Calculated properties

Zr2GeTe (space group R3m)
functional: r2SCAN+rVV10
crystal elongation from the Wulff construction: 1
flatness of the Wulff polyhedron: 1.127
percentage of total facet area from the dominant form in the equilibrium morphology: 64 %
weighted surface energy γ̄ (Wulff shape): 1.23 J/m2
E_form (5 nm NP): -0.754 eV atom⁻¹
Wulff crystal sphericity: 0.88

TaIr (space group Pmma)
functional: r2SCAN
crystal elongation from the Wulff construction: 1.05
flatness of the Wulff polyhedron: 1
weighted surface energy γ̄ (Wulff shape): 2.61 J/m2
E_form (5 nm NP): -0.314 eV atom⁻¹
Wulff crystal sphericity: 0.94

HgBiSb (space group C2/m)
functional: r2SCAN+rVV10
crystal elongation from the Wulff construction: 1.01
flatness of the Wulff polyhedron: 1.03
percentage of total facet area from the dominant form in the equilibrium morphology: 30 %
weighted surface energy γ̄ (Wulff shape): 0.376 J/m2
E_form (5 nm NP): 0.147 eV atom⁻¹
Wulff crystal sphericity: 0.89

beta-magnesium molybdate
functional: r2SCAN
crystal elongation from the Wulff construction: 1.668
flatness of the Wulff polyhedron: 1.03
percentage of total facet area from the dominant form in the equilibrium morphology: 74 %
weighted surface energy γ̄ (Wulff shape): 0.37 J/m2
E_form (5 nm NP): -2.459 eV atom⁻¹
Wulff crystal sphericity: 0.79